According to r2SCAN+rVV10, cubic CaBa3O4 [Pm-3m] (remark: doubtful: it includes the strain energy of another functional's geometry) has a mixing energy relative to BaO and CaO in the Fm-3m structure of 130.6 meV atom⁻¹.